Calculated properties

We ran LDA on r2SCAN+rVV10 geometries on a shorted MIM structure with TiC(001) plates and a (001)-oriented P4mm PbZr0.5Ti0.5O3 insulator (16 cation planes thick, ending in (Zr,Ti)O2 below and PbO above, ordered alloy, rock-salt TiC strained to fit the film, abrupt single-domain model) (remark: not checked against measurements; the electrode is strained by up to 7.7%) and found that its excess energy of the P↑ state over the P↓ state is 0.48 J m-2.